## H₂LiP₃ (Cc)
DFT-HSE06 results
calculated electronic band gap: 2.87 eV

## La11Al12O35 (Amm2)
DFT-r2SCAN results
E_compound − E_competing phases: 68 meV atom⁻¹
DOS at the Fermi level: 0.23 per eV per atom